First-principles data

non-crystalline In–Ga–Zn oxide with [In]:[Ga]:[Zn] = 2:1:2, O atom (bonded to 2 In and 2 Ga; 3.24 Å from the defect) at an O vacancy (charge +2; the missing O was bonded to 2 In, 1 Ga and 1 Zn; nearest metals Zn at 1.9 Å, Ga at 2.0 Å, In at 2.4 Å, In at 2.6 Å and Ga at 3.3 Å)
functional: LAK on r2SCAN geometries
remark: such values missed their lab check; a learned potential made the glass
¹⁷O NMR quadrupolar coupling parameter C_Q: 1.96 MHz

gas-phase ion-pair formation e⁻ + SiMeI → SiI⁺ + CH3⁻ + e⁻
functional: ωB97M-V//ωB97X-D3(BJ)
remark: not checked against measurements
thermodynamic energy threshold E_thr at 0 K: 10.14 eV

Ru(0001), with a quarter layer of O in hcp hollows (2×2), reaction H2 → H* + H* (on the surface's metal atoms), 1.01 nm² cell
functional: RPBE//r2SCAN+rVV10
remark: r2SCAN+rVV10 missed its lab check on barriers
barrier height measured from the adsorbed state: 0.12 eV
apparent barrier (transition state vs. separated reactants): -0.13 eV

C15 TaBe₂, cell and coordinates from the r²SCAN meta-GGA
functional: LAK
G/A (ballistic) across (001): 0.461 ×10¹⁵ S/m²
G/A (ballistic) across (110): 0.477 ×10¹⁵ S/m²
G/A (ballistic) across (111): 0.493 ×10¹⁵ S/m²